- MgYPdAg [R3m, rhombohedral], keeping the MgLaPdAg lattice: GGA-PBEsol resistivity from phonons at 300 K (in the basal plane) 14.17 μΩ cm, resistivity from phonons at 300 K (along c) 34.03 μΩ cm, electron-phonon coupling constant λ 0.385, electrons' mean free path at 300 K 7.420 nm